Relaxed structures from a DFT study of Ar on Nb's site at the 1/2⟨111⟩ edge dislocation in Nb (Im-3m)

They can include metastable forms and reference structures, such as a clean host or a free molecule. Learned potentials proposed many of the starting structures, and made any amorphous part.

The defect in the dipole's cell (ArNb413), relaxed in PBEsol with the first 229 atoms held:
414
Lattice="32.6508 0 0 0.5205 27.8185 -2.6723 0 0 8.0168" pbc="T T T"
Nb 3.41 17.716 -1.375
Nb 6.192 17.789 -1.361
Nb 11.879 22.409 -1.353
Nb 11.954 26.943 -1.353
Nb 9.033 27.004 -1.351
Nb 8.995 17.804 -1.336
Nb 11.789 17.762 -1.32
Nb 6.155 22.422 -1.344
Nb 9.017 22.437 -1.348
Nb 3.171 26.859 -1.346
Nb 6.121 26.969 -1.348
Nb 3.302 5.685 -0.053
Nb 6.39 5.885 -0.086
Nb 0.581 1.146 -0.026
Nb 3.584 1.307 -0.032
Nb 12.477 1.31 0.004
Nb 6.557 1.438 -0.029
Nb 9.505 1.443 -0.002
Nb 21.5 5.403 -0.008
Nb 27.224 5.407 -0.016
Nb 18.624 5.462 0.002
Nb 30.104 5.469 -0.021
Nb 0.351 5.561 -0.037
Nb 15.724 5.557 0.021
Nb 12.765 5.692 0.037
Nb 21.573 10.046 -0.038
Nb 24.371 10.016 -0.019
Nb 27.172 10.042 0.006
Nb 18.805 10.137 -0.041
Nb 29.946 10.129 0.016
Nb 16.091 10.279 -0.03
Nb 32.67 10.267 0.012
Nb 2.693 10.448 0
Nb 13.425 10.468 -0.014
Nb 5.356 10.669 -0.003
Nb 10.761 10.688 -0.009
Nb 8.059 10.792 -0.005
Nb 2.559 15.285 -0.034
Nb 13.566 15.306 0.016
Nb 5.293 15.411 -0.029
Nb 10.831 15.423 0.014
Nb 8.061 15.461 -0.008
Nb 5.227 20.105 -0.019
Nb 8.063 20.132 -0.009
Nb 10.899 20.116 -0.001
Nb 5.172 24.683 -0.001
Nb 8.065 24.728 -0.011
Nb 10.952 24.707 -0.021
Nb 9.659 5.895 0.06
Nb 4.67 8.166 1.25
Nb 7.227 8.385 1.241
Nb 32.135 3.3 1.299
Nb 2.482 3.455 1.286
Nb 5.515 3.633 1.29
Nb 8.533 3.694 1.328
Nb 20.587 7.726 1.312
Nb 23.418 7.691 1.316
Nb 26.255 7.699 1.328
Nb 29.085 7.746 1.334
Nb 17.778 7.8 1.318
Nb 31.895 7.833 1.331
Nb 15.009 7.916 1.344
Nb 2.006 7.959 1.305
Nb 17.977 12.588 1.302
Nb 31.684 12.628 1.341
Nb 1.711 12.812 1.332
Nb 15.299 12.77 1.318
Nb 4.395 12.996 1.317
Nb 12.624 12.958 1.338
Nb 7.131 13.103 1.322
Nb 9.905 13.091 1.343
Nb 4.333 17.747 1.3
Nb 7.125 17.8 1.319
Nb 9.928 17.796 1.343
Nb 4.239 22.39 1.33
Nb 7.11 22.431 1.327
Nb 9.97 22.432 1.323
Nb 12.837 22.391 1.317
Nb 4.16 26.903 1.324
Nb 12.938 26.906 1.319
Nb 7.095 26.991 1.324
Nb 10.002 26.994 1.32
Nb 14.587 3.4 1.363
Nb 11.556 3.588 1.361
Nb 12.324 8.103 1.392
Nb 9.76 8.363 1.449
Nb 12.713 17.734 1.354
Nb 1.583 1.199 2.643
Nb 4.579 1.356 2.639
Nb 7.54 1.46 2.65
Nb 31.067 5.497 2.647
Nb 1.327 5.598 2.631
Nb 4.307 5.744 2.611
Nb 7.445 5.911 2.619
Nb 22.504 10.029 2.639
Nb 19.723 10.1 2.63
Nb 16.988 10.227 2.637
Nb 3.465 15.334 2.638
Nb 6.213 15.436 2.649
Nb 3.344 20.066 2.65
Nb 11.918 24.685 2.648
Nb 13.477 1.254 2.675
Nb 10.491 1.409 2.674
Nb 19.585 5.438 2.669
Nb 28.182 5.424 2.655
Nb 16.697 5.521 2.687
Nb 13.761 5.641 2.702
Nb 10.708 5.841 2.738
Nb 25.306 10.019 2.662
Nb 28.101 10.064 2.683
Nb 30.86 10.171 2.688
Nb 0.913 10.322 2.68
Nb 14.311 10.4 2.653
Nb 3.578 10.52 2.668
Nb 11.655 10.622 2.663
Nb 6.257 10.727 2.669
Nb 8.96 10.781 2.669
Nb 14.467 15.253 2.684
Nb 11.748 15.392 2.689
Nb 8.987 15.458 2.673
Nb 6.172 20.118 2.656
Nb 9.008 20.131 2.667
Nb 11.842 20.102 2.672
Nb 3.228 24.626 2.676
Nb 6.139 24.705 2.668
Nb 9.026 24.729 2.659
Nb 5.519 8.267 3.889
Nb 0.478 3.348 3.967
Nb 15.587 3.345 4.031
Nb 3.492 3.516 3.958
Nb 12.568 3.525 4.036
Nb 6.523 3.672 3.973
Nb 9.539 3.677 4.014
Nb 21.529 7.71 3.985
Nb 24.364 7.689 3.992
Nb 27.2 7.711 4.003
Nb 18.711 7.77 3.987
Nb 30.025 7.771 4.008
Nb 0.172 7.871 3.996
Nb 15.926 7.873 4.006
Nb 2.905 8.016 3.965
Nb 13.208 8.029 4.043
Nb 8.07 8.384 3.988
Nb 16.19 12.708 3.986
Nb 32.579 12.689 4.011
Nb 2.602 12.876 4
Nb 13.518 12.897 4.004
Nb 5.299 13.046 3.986
Nb 8.057 13.111 4.001
Nb 10.819 13.059 4.019
Nb 2.492 17.678 3.969
Nb 13.632 17.699 4.026
Nb 5.261 17.772 3.977
Nb 8.06 17.805 4
Nb 10.86 17.782 4.021
Nb 5.198 22.408 4.001
Nb 8.063 22.436 3.999
Nb 10.923 22.423 3.994
Nb 5.144 26.94 3.997
Nb 13.928 26.86 3.991
Nb 8.065 27.003 3.995
Nb 10.976 26.972 3.992
Nb 10.613 8.295 4.126
Nb 14.479 1.197 5.348
Nb 2.585 1.254 5.315
Nb 5.571 1.402 5.312
Nb 11.483 1.362 5.349
Nb 8.523 1.462 5.334
Nb 20.543 5.418 5.339
Nb 29.142 5.445 5.326
Nb 32.032 5.528 5.313
Nb 2.31 5.639 5.299
Nb 5.342 5.82 5.266
Nb 23.437 10.02 5.318
Nb 26.24 10.027 5.343
Nb 20.645 10.069 5.304
Nb 17.893 10.18 5.306
Nb 15.199 10.337 5.321
Nb 1.804 10.383 5.349
Nb 12.541 10.544 5.335
Nb 4.464 10.599 5.34
Nb 9.86 10.743 5.339
Nb 7.158 10.771 5.339
Nb 1.658 15.23 5.313
Nb 4.376 15.377 5.312
Nb 7.136 15.454 5.328
Nb 4.285 20.088 5.324
Nb 7.117 20.128 5.332
Nb 9.954 20.126 5.343
Nb 12.782 20.083 5.344
Nb 4.203 24.656 5.346
Nb 7.102 24.72 5.337
Nb 9.988 24.722 5.328
Nb 12.888 24.658 5.317
Nb 17.661 5.49 5.352
Nb 14.746 5.596 5.37
Nb 11.752 5.76 5.393
Nb 8.58 5.912 5.356
Nb 29.026 10.093 5.359
Nb 31.768 10.217 5.36
Nb 15.363 15.196 5.351
Nb 9.91 15.445 5.353
Nb 12.66 15.353 5.362
Nb 31.147 3.257 6.648
Nb 1.477 3.4 6.634
Nb 4.504 3.579 6.631
Nb 3.794 8.084 6.621
Nb 6.368 8.347 6.551
Nb 16.581 3.294 6.699
Nb 13.58 3.459 6.709
Nb 10.547 3.64 6.699
Nb 7.53 3.692 6.659
Nb 19.647 7.746 6.658
Nb 22.473 7.699 6.658
Nb 25.31 7.691 6.669
Nb 28.143 7.726 6.677
Nb 16.848 7.834 6.669
Nb 30.961 7.8 6.679
Nb 1.093 7.912 6.66
Nb 14.101 7.968 6.701
Nb 8.903 8.386 6.742
Nb 17.082 12.647 6.652
Nb 0.82 12.751 6.68
Nb 14.409 12.833 6.669
Nb 3.497 12.938 6.667
Nb 11.725 13.014 6.689
Nb 6.211 13.083 6.66
Nb 8.982 13.107 6.681
Nb 11.458 8.194 6.768
Nb 23.536 21.907 -1.497
Nb 25.281 17.055 -1.354
Nb 27.985 17.18 -1.372
Nb 30.648 17.401 -1.375
Nb 0.679 17.578 -1.38
Nb 27.189 21.967 -1.356
Nb 20.55 22.092 -1.373
Nb 17.631 22.236 -1.361
Nb 14.748 22.34 -1.352
Nb 23.891 26.358 -1.352
Nb 20.907 26.488 -1.362
Nb 17.91 26.657 -1.363
Nb 14.915 26.815 -1.354
Nb 22.591 17.101 -1.339
Nb 19.915 17.306 -1.336
Nb 17.249 17.496 -1.325
Nb 14.545 17.653 -1.317
Nb 30.159 22.161 -1.336
Nb 33.058 22.28 -1.344
Nb 3.283 22.368 -1.344
Nb 26.852 26.43 -1.345
Nb 29.834 26.552 -1.331
Nb 32.835 26.715 -1.339
Nb 21.856 19.579 -0.085
Nb 22.778 24.198 -0.062
Nb 24.355 0.813 -0.012
Nb 21.444 0.855 -0.016
Nb 27.268 0.865 -0.007
Nb 18.48 0.987 -0.005
Nb 30.231 0.994 -0.018
Nb 15.477 1.147 0.002
Nb 24.361 5.386 -0.014
Nb 24.378 14.716 -0.018
Nb 21.63 14.778 -0.027
Nb 27.134 14.758 -0.006
Nb 18.936 14.946 -0.012
Nb 29.839 14.912 -0.016
Nb 16.258 15.131 0.001
Nb 32.519 15.104 -0.026
Nb 24.409 19.471 -0.048
Nb 19.223 19.804 -0.017
Nb 29.578 19.758 -0.01
Nb 16.496 19.947 0
Nb 32.286 19.922 -0.026
Nb 2.415 20.036 -0.028
Nb 13.713 20.056 0.003
Nb 25.913 24.179 -0.026
Nb 19.788 24.335 -0.039
Nb 28.936 24.29 0.011
Nb 16.8 24.508 -0.035
Nb 31.949 24.464 0.01
Nb 2.256 24.593 0.003
Nb 13.855 24.629 -0.027
Nb 27.005 19.464 0.062
Ar 24.816 21.991 1.213
Nb 20.504 3.147 1.336
Nb 23.397 3.095 1.326
Nb 26.281 3.11 1.317
Nb 29.187 3.186 1.309
Nb 17.572 3.252 1.348
Nb 20.692 12.442 1.297
Nb 23.451 12.368 1.312
Nb 26.22 12.378 1.33
Nb 28.972 12.468 1.344
Nb 23.495 17.084 1.318
Nb 26.179 17.099 1.318
Nb 20.795 17.222 1.334
Nb 28.876 17.249 1.306
Nb 18.135 17.432 1.342
Nb 31.542 17.462 1.299
Nb 1.583 17.626 1.293
Nb 21.485 22.03 1.315
Nb 28.214 22.046 1.331
Nb 18.59 22.189 1.31
Nb 31.126 22.199 1.332
Nb 1.362 22.313 1.327
Nb 15.71 22.308 1.317
Nb 24.874 26.321 1.325
Nb 21.914 26.435 1.315
Nb 27.832 26.446 1.334
Nb 18.915 26.599 1.308
Nb 30.83 26.607 1.34
Nb 1.182 26.766 1.329
Nb 15.913 26.765 1.316
Nb 15.453 17.602 1.354
Nb 22.538 14.743 2.644
Nb 0.762 15.166 2.643
Nb 22.671 19.445 2.573
Nb 20.103 19.737 2.648
Nb 0.552 19.962 2.644
Nb 20.797 24.279 2.637
Nb 17.784 24.457 2.634
Nb 14.831 24.591 2.642
Nb 22.416 0.831 2.662
Nb 25.323 0.82 2.663
Nb 19.472 0.939 2.66
Nb 28.257 0.906 2.668
Nb 31.233 1.045 2.653
Nb 16.48 1.092 2.671
Nb 22.455 5.389 2.66
Nb 25.314 5.388 2.656
Nb 25.296 14.721 2.659
Nb 28.038 14.803 2.666
Nb 19.829 14.882 2.655
Nb 30.731 14.98 2.653
Nb 17.149 15.068 2.67
Nb 25.256 19.508 2.69
Nb 27.814 19.604 2.718
Nb 30.462 19.827 2.654
Nb 17.409 19.905 2.669
Nb 14.644 20.025 2.676
Nb 23.839 24.167 2.687
Nb 26.953 24.204 2.713
Nb 29.949 24.343 2.681
Nb 32.936 24.512 2.679
Nb 21.474 3.122 4.005
Nb 24.358 3.09 3.995
Nb 27.244 3.129 3.989
Nb 18.556 3.209 4.014
Nb 30.162 3.216 3.982
Nb 21.608 12.406 3.972
Nb 24.373 12.359 3.99
Nb 27.141 12.4 4.009
Nb 18.878 12.534 3.971
Nb 29.882 12.516 4.017
Nb 24.394 17.053 3.987
Nb 27.08 17.131 3.975
Nb 21.687 17.158 4.008
Nb 29.758 17.336 3.975
Nb 19.026 17.373 4.015
Nb 32.431 17.524 3.968
Nb 16.354 17.553 4.024
Nb 22.547 21.947 3.981
Nb 19.559 22.15 3.978
Nb 29.169 22.105 4.012
Nb 32.089 22.245 4.002
Nb 2.323 22.343 3.999
Nb 16.66 22.275 3.989
Nb 13.79 22.366 3.991
Nb 22.894 26.417 3.993
Nb 25.852 26.365 4.002
Nb 19.911 26.544 3.98
Nb 28.839 26.499 4.012
Nb 16.91 26.711 3.985
Nb 31.837 26.663 4.01
Nb 2.18 26.815 4
Nb 26.179 21.939 4.116
Nb 23.566 19.421 5.247
Nb 23.389 0.817 5.33
Nb 26.297 0.837 5.333
Nb 20.455 0.896 5.325
Nb 29.24 0.947 5.333
Nb 17.479 1.039 5.341
Nb 32.232 1.095 5.322
Nb 23.408 5.386 5.333
Nb 26.268 5.393 5.33
Nb 23.453 14.717 5.322
Nb 26.215 14.731 5.335
Nb 20.727 14.827 5.32
Nb 28.94 14.854 5.335
Nb 18.043 15.01 5.338
Nb 31.624 15.044 5.321
Nb 21 19.682 5.295
Nb 18.321 19.86 5.337
Nb 31.368 19.88 5.32
Nb 1.479 20.005 5.315
Nb 15.573 19.991 5.35
Nb 24.867 24.112 5.331
Nb 21.81 24.217 5.295
Nb 18.779 24.404 5.305
Nb 1.275 24.554 5.348
Nb 15.809 24.551 5.314
Nb 26.102 19.453 5.409
Nb 28.681 19.702 5.354
Nb 27.928 24.231 5.367
Nb 30.955 24.412 5.354
Nb 22.526 12.383 6.649
Nb 19.781 12.484 6.641
Nb 22.435 3.104 6.675
Nb 25.318 3.098 6.664
Nb 19.532 3.177 6.685
Nb 28.214 3.155 6.657
Nb 25.297 12.361 6.67
Nb 28.058 12.428 6.686
Nb 30.784 12.568 6.689

The defect in the dipole's cell (ArNb413), relaxed in PBEsol with the first 227 atoms held:
414
Lattice="32.6508 0 0 0.5205 27.8185 -2.6723 0 0 8.0168" pbc="T T T"
Nb 3.41 17.716 -1.375
Nb 6.192 17.789 -1.361
Nb 11.954 26.943 -1.353
Nb 9.033 27.004 -1.351
Nb 8.995 17.804 -1.336
Nb 3.279 22.367 -1.34
Nb 6.155 22.422 -1.344
Nb 9.017 22.437 -1.348
Nb 32.827 26.71 -1.335
Nb 3.171 26.859 -1.346
Nb 6.121 26.969 -1.348
Nb 3.302 5.685 -0.053
Nb 6.39 5.885 -0.086
Nb 30.233 0.993 -0.014
Nb 0.581 1.146 -0.026
Nb 3.584 1.307 -0.032
Nb 12.477 1.31 0.004
Nb 6.557 1.438 -0.029
Nb 9.505 1.443 -0.002
Nb 21.5 5.403 -0.008
Nb 24.36 5.384 -0.013
Nb 27.224 5.407 -0.016
Nb 18.624 5.462 0.002
Nb 30.104 5.469 -0.021
Nb 0.351 5.561 -0.037
Nb 15.724 5.557 0.021
Nb 12.765 5.692 0.037
Nb 29.946 10.129 0.016
Nb 16.091 10.279 -0.03
Nb 32.67 10.267 0.012
Nb 2.693 10.448 0
Nb 13.425 10.468 -0.014
Nb 5.356 10.669 -0.003
Nb 10.761 10.688 -0.009
Nb 8.059 10.792 -0.005
Nb 2.559 15.285 -0.034
Nb 5.293 15.411 -0.029
Nb 10.831 15.423 0.014
Nb 8.061 15.461 -0.008
Nb 2.405 20.04 -0.023
Nb 5.227 20.105 -0.019
Nb 8.063 20.132 -0.009
Nb 10.899 20.116 -0.001
Nb 2.25 24.59 0.007
Nb 5.172 24.683 -0.001
Nb 8.065 24.728 -0.011
Nb 10.952 24.707 -0.021
Nb 9.659 5.895 0.06
Nb 4.67 8.166 1.25
Nb 7.227 8.385 1.241
Nb 26.281 3.11 1.319
Nb 17.57 3.249 1.349
Nb 29.187 3.184 1.31
Nb 32.135 3.3 1.299
Nb 2.482 3.455 1.286
Nb 5.515 3.633 1.29
Nb 8.533 3.694 1.328
Nb 20.587 7.726 1.312
Nb 23.418 7.691 1.316
Nb 26.255 7.699 1.328
Nb 29.085 7.746 1.334
Nb 17.778 7.8 1.318
Nb 31.895 7.833 1.331
Nb 15.009 7.916 1.344
Nb 2.006 7.959 1.305
Nb 31.684 12.628 1.341
Nb 1.711 12.812 1.332
Nb 4.395 12.996 1.317
Nb 12.624 12.958 1.338
Nb 7.131 13.103 1.322
Nb 9.905 13.091 1.343
Nb 1.579 17.634 1.296
Nb 4.333 17.747 1.3
Nb 7.125 17.8 1.319
Nb 9.928 17.796 1.343
Nb 1.353 22.313 1.34
Nb 4.239 22.39 1.33
Nb 7.11 22.431 1.327
Nb 9.97 22.432 1.323
Nb 1.178 26.762 1.334
Nb 4.16 26.903 1.324
Nb 12.938 26.906 1.319
Nb 7.095 26.991 1.324
Nb 10.002 26.994 1.32
Nb 14.587 3.4 1.363
Nb 11.556 3.588 1.361
Nb 12.324 8.103 1.392
Nb 9.76 8.363 1.449
Nb 1.583 1.199 2.643
Nb 4.579 1.356 2.639
Nb 7.54 1.46 2.65
Nb 31.067 5.497 2.647
Nb 1.327 5.598 2.631
Nb 4.307 5.744 2.611
Nb 7.445 5.911 2.619
Nb 16.988 10.227 2.637
Nb 0.761 15.171 2.644
Nb 3.465 15.334 2.638
Nb 6.213 15.436 2.649
Nb 3.344 20.066 2.65
Nb 11.918 24.685 2.648
Nb 31.23 1.042 2.654
Nb 13.477 1.254 2.675
Nb 10.491 1.409 2.674
Nb 19.585 5.438 2.669
Nb 22.454 5.392 2.662
Nb 25.314 5.388 2.658
Nb 28.182 5.424 2.655
Nb 16.697 5.521 2.687
Nb 13.761 5.641 2.702
Nb 10.708 5.841 2.738
Nb 28.101 10.064 2.683
Nb 30.86 10.171 2.688
Nb 0.913 10.322 2.68
Nb 14.311 10.4 2.653
Nb 3.578 10.52 2.668
Nb 11.655 10.622 2.663
Nb 6.257 10.727 2.669
Nb 8.96 10.781 2.669
Nb 11.748 15.392 2.689
Nb 8.987 15.458 2.673
Nb 6.172 20.118 2.656
Nb 9.008 20.131 2.667
Nb 3.228 24.626 2.676
Nb 6.139 24.705 2.668
Nb 9.026 24.729 2.659
Nb 5.519 8.267 3.889
Nb 27.246 3.13 3.988
Nb 18.552 3.208 4.018
Nb 30.165 3.218 3.98
Nb 0.478 3.348 3.967
Nb 15.587 3.345 4.031
Nb 3.492 3.516 3.958
Nb 12.568 3.525 4.036
Nb 6.523 3.672 3.973
Nb 9.539 3.677 4.014
Nb 21.529 7.71 3.985
Nb 24.364 7.689 3.992
Nb 27.2 7.711 4.003
Nb 18.711 7.77 3.987
Nb 30.025 7.771 4.008
Nb 0.172 7.871 3.996
Nb 15.926 7.873 4.006
Nb 2.905 8.016 3.965
Nb 13.208 8.029 4.043
Nb 8.07 8.384 3.988
Nb 32.579 12.689 4.011
Nb 2.602 12.876 4
Nb 13.518 12.897 4.004
Nb 5.299 13.046 3.986
Nb 8.057 13.111 4.001
Nb 10.819 13.059 4.019
Nb 2.492 17.678 3.969
Nb 5.261 17.772 3.977
Nb 8.06 17.805 4
Nb 10.86 17.782 4.021
Nb 2.317 22.342 4.008
Nb 5.198 22.408 4.001
Nb 8.063 22.436 3.999
Nb 10.923 22.423 3.994
Nb 2.176 26.812 4.002
Nb 5.144 26.94 3.997
Nb 8.065 27.003 3.995
Nb 10.976 26.972 3.992
Nb 10.613 8.295 4.126
Nb 32.231 1.093 5.322
Nb 14.479 1.197 5.348
Nb 2.585 1.254 5.315
Nb 5.571 1.402 5.312
Nb 11.483 1.362 5.349
Nb 8.523 1.462 5.334
Nb 20.543 5.418 5.339
Nb 23.407 5.386 5.333
Nb 26.268 5.395 5.329
Nb 29.142 5.445 5.326
Nb 32.032 5.528 5.313
Nb 2.31 5.639 5.299
Nb 5.342 5.82 5.266
Nb 15.199 10.337 5.321
Nb 1.804 10.383 5.349
Nb 12.541 10.544 5.335
Nb 4.464 10.599 5.34
Nb 9.86 10.743 5.339
Nb 7.158 10.771 5.339
Nb 1.658 15.23 5.313
Nb 4.376 15.377 5.312
Nb 7.136 15.454 5.328
Nb 1.47 20.009 5.324
Nb 4.285 20.088 5.324
Nb 7.117 20.128 5.332
Nb 9.954 20.126 5.343
Nb 4.203 24.656 5.346
Nb 7.102 24.72 5.337
Nb 9.988 24.722 5.328
Nb 17.661 5.49 5.352
Nb 14.746 5.596 5.37
Nb 11.752 5.76 5.393
Nb 8.58 5.912 5.356
Nb 29.026 10.093 5.359
Nb 31.768 10.217 5.36
Nb 9.91 15.445 5.353
Nb 1.266 24.55 5.356
Nb 31.147 3.257 6.648
Nb 1.477 3.4 6.634
Nb 4.504 3.579 6.631
Nb 3.794 8.084 6.621
Nb 6.368 8.347 6.551
Nb 28.215 3.155 6.657
Nb 16.581 3.294 6.699
Nb 13.58 3.459 6.709
Nb 10.547 3.64 6.699
Nb 7.53 3.692 6.659
Nb 19.647 7.746 6.658
Nb 22.473 7.699 6.658
Nb 25.31 7.691 6.669
Nb 28.143 7.726 6.677
Nb 16.848 7.834 6.669
Nb 30.961 7.8 6.679
Nb 1.093 7.912 6.66
Nb 14.101 7.968 6.701
Nb 8.903 8.386 6.742
Nb 0.82 12.751 6.68
Nb 3.497 12.938 6.667
Nb 11.725 13.014 6.689
Nb 6.211 13.083 6.66
Nb 8.982 13.107 6.681
Nb 11.458 8.194 6.768
Nb 22.568 17.053 -1.355
Nb 27.964 17.22 -1.361
Nb 19.903 17.278 -1.356
Nb 30.624 17.422 -1.37
Nb 0.666 17.588 -1.377
Nb 20.656 22.075 -1.379
Nb 17.672 22.235 -1.365
Nb 14.759 22.342 -1.356
Nb 11.879 22.41 -1.351
Nb 20.932 26.47 -1.359
Nb 17.929 26.642 -1.359
Nb 14.925 26.808 -1.354
Nb 25.269 17.036 -1.338
Nb 17.242 17.495 -1.328
Nb 14.543 17.656 -1.318
Nb 11.786 17.762 -1.319
Nb 23.855 21.896 -1.334
Nb 27.126 21.999 -1.321
Nb 30.131 22.161 -1.331
Nb 33.043 22.276 -1.332
Nb 23.896 26.367 -1.332
Nb 26.845 26.415 -1.322
Nb 29.829 26.555 -1.327
Nb 21.832 19.512 -0.175
Nb 24.352 0.82 -0.001
Nb 21.438 0.856 0
Nb 27.271 0.875 -0.006
Nb 18.482 0.977 0
Nb 15.483 1.14 0.004
Nb 21.574 10.04 -0.038
Nb 24.376 10.012 -0.019
Nb 27.176 10.039 0.006
Nb 18.804 10.134 -0.043
Nb 24.388 14.682 -0.017
Nb 21.629 14.758 -0.032
Nb 27.139 14.766 0
Nb 18.921 14.931 -0.018
Nb 29.837 14.931 -0.019
Nb 16.255 15.131 0.001
Nb 32.513 15.115 -0.027
Nb 13.565 15.305 0.016
Nb 24.388 19.341 -0.022
Nb 19.238 19.792 -0.03
Nb 29.526 19.788 -0.005
Nb 32.26 19.93 -0.015
Nb 16.511 19.957 -0.004
Nb 13.72 20.062 0.004
Nb 22.864 24.146 -0.002
Nb 25.92 24.139 0.011
Nb 19.826 24.324 -0.039
Nb 28.945 24.299 0.017
Nb 16.821 24.495 -0.034
Nb 31.94 24.459 0.017
Nb 13.866 24.625 -0.026
Nb 26.897 19.554 0.079
Nb 21.584 22.073 1.24
Nb 20.5 3.142 1.341
Nb 23.394 3.095 1.33
Nb 20.69 12.435 1.293
Nb 23.452 12.354 1.309
Nb 26.231 12.373 1.338
Nb 28.977 12.473 1.343
Nb 17.973 12.582 1.301
Nb 15.297 12.769 1.318
Nb 23.44 17.009 1.334
Nb 26.154 17.092 1.332
Nb 20.779 17.184 1.305
Nb 28.846 17.292 1.311
Nb 18.137 17.44 1.343
Nb 31.515 17.483 1.302
Nb 15.445 17.603 1.349
Nb 25.177 21.927 1.301
Nb 18.644 22.177 1.305
Nb 31.101 22.203 1.346
Nb 15.729 22.316 1.313
Nb 12.835 22.39 1.321
Nb 21.925 26.417 1.325
Nb 18.931 26.587 1.316
Nb 30.831 26.61 1.344
Nb 15.923 26.755 1.318
Nb 12.708 17.736 1.357
Nb 28.173 22.07 1.351
Nb 24.869 26.359 1.355
Nb 27.835 26.459 1.352
Ar 22.658 20.069 2.377
Nb 22.504 10.024 2.639
Nb 19.723 10.098 2.63
Nb 22.537 14.731 2.643
Nb 30.727 14.994 2.648
Nb 20.132 19.691 2.617
Nb 20.854 24.247 2.648
Nb 17.827 24.429 2.638
Nb 14.847 24.584 2.646
Nb 22.412 0.829 2.672
Nb 25.32 0.823 2.669
Nb 19.473 0.93 2.672
Nb 28.252 0.907 2.666
Nb 16.484 1.085 2.675
Nb 25.308 10.016 2.664
Nb 25.307 14.704 2.66
Nb 28.04 14.822 2.665
Nb 19.824 14.881 2.653
Nb 17.146 15.069 2.665
Nb 14.464 15.251 2.684
Nb 27.711 19.653 2.703
Nb 30.392 19.845 2.663
Nb 17.412 19.9 2.663
Nb 0.533 19.971 2.653
Nb 14.665 20.031 2.675
Nb 11.84 20.103 2.674
Nb 23.893 24.117 2.678
Nb 26.921 24.191 2.696
Nb 29.945 24.358 2.696
Nb 32.933 24.507 2.686
Nb 25.098 19.405 2.754
Nb 21.468 3.119 4.007
Nb 24.355 3.092 3.998
Nb 21.608 12.401 3.966
Nb 24.38 12.354 3.991
Nb 27.152 12.401 4.011
Nb 18.876 12.53 3.966
Nb 29.884 12.523 4.015
Nb 16.19 12.706 3.984
Nb 24.396 16.994 4.014
Nb 21.705 17.174 3.988
Nb 27.069 17.17 3.979
Nb 19.033 17.366 3.996
Nb 29.734 17.357 3.977
Nb 32.416 17.541 3.967
Nb 16.349 17.554 4.019
Nb 13.63 17.698 4.028
Nb 26.066 21.937 4.03
Nb 19.658 22.114 3.965
Nb 29.135 22.123 4.027
Nb 32.076 22.238 4.016
Nb 16.69 22.269 3.986
Nb 13.797 22.367 3.991
Nb 22.912 26.394 3.999
Nb 25.853 26.391 4.025
Nb 19.932 26.524 3.983
Nb 28.828 26.504 4.022
Nb 16.926 26.696 3.988
Nb 31.831 26.66 4.012
Nb 13.928 26.859 3.991
Nb 22.843 22.007 4.074
Nb 23.381 0.823 5.344
Nb 26.293 0.845 5.339
Nb 20.458 0.888 5.343
Nb 29.242 0.95 5.335
Nb 17.486 1.025 5.344
Nb 23.439 10.015 5.318
Nb 26.243 10.024 5.344
Nb 20.643 10.067 5.303
Nb 17.891 10.176 5.305
Nb 23.446 14.703 5.32
Nb 26.23 14.732 5.345
Nb 20.712 14.811 5.312
Nb 28.94 14.876 5.331
Nb 18.033 15.004 5.329
Nb 31.618 15.055 5.319
Nb 15.36 15.193 5.35
Nb 23.496 19.391 5.306
Nb 20.953 19.629 5.272
Nb 18.325 19.851 5.313
Nb 31.333 19.889 5.327
Nb 12.777 20.084 5.347
Nb 21.872 24.206 5.347
Nb 18.83 24.374 5.302
Nb 15.83 24.541 5.313
Nb 12.888 24.658 5.318
Nb 12.657 15.353 5.363
Nb 26.033 19.487 5.413
Nb 28.622 19.723 5.354
Nb 15.579 19.998 5.351
Nb 24.89 24.123 5.352
Nb 27.929 24.233 5.365
Nb 30.948 24.407 5.364
Nb 22.528 12.367 6.644
Nb 19.779 12.475 6.637
Nb 22.431 3.105 6.678
Nb 25.316 3.1 6.667
Nb 19.528 3.172 6.689
Nb 25.307 12.355 6.674
Nb 28.063 12.435 6.685
Nb 17.082 12.643 6.652
Nb 30.785 12.574 6.687
Nb 14.408 12.832 6.668
